At the DFT (r2SCAN) level, the (001) surface of rocksalt InP (Fm-3m, #225) (16.4 Å film) shows a work function of 4.7 eV. Experiment gives InP (zincblende, F-43m) a work function of 4.65 eV. According to DFT-LDA, the (100) surface of Zr4AgCu (C2/m, #12) (22.7 Å film) has a work function of 4.1 eV. According to vdW-DF-cx, the (11-20) surface of Al4C2Si (R-3m, #166) (8.9 Å film) has a work function of 4.0 eV. At the DFT (r2SCAN) level, the (311) surface of CoCu2 (Fm-3m, #225) (8.2 Å film) (remark: doubtful: the cells may differ in a second way, such as a distortion that only some of them made, so their differences needn't come from the stated change) shows a work function of 4.3 eV. According to DFT (PBE), the (11-20) surface of MnTiAsSb (P3m1, #156) (7.5 Å film) has a work function of 4.5 eV. According to DFT (PBE), the (10-10) surface of Hf2ZrCN2 (P-3m1, #164) (5.6 Å film) has a work function of 3.8 eV. According to PBE+D3, the (0001) surface of 4H-Cu (P63/mmc, #194) (6.3 Å film) has a work function of 4.8 eV. In experiments on Cu (Fm-3m), the work function is 4.4 eV (solid, thermionic emission). According to DFT (PBEsol), the (100) surface of La3Pb7 (Cmmm, #65) (9.5 Å film) has a work function of 3.5 eV. At the DFT (PBE) level, the (001) surface of NiB (Cmcm) (7.5 Å film) shows a work function of 5.1 eV. At the DFT (PBE) level, a (100) film of IrTe2 (about 10 Å thick) shows a work function of 4.7 eV. At the DFT (PBEsol) level, the (11-20) surface of LaY (P-6m2, #187) (7.2 Å film) shows a work function of 2.9 eV. According to DFT (PBE), the (010) surface of WMo2 (Fmmm, #69) (6.7 Å film) has a work function of 4.7 eV.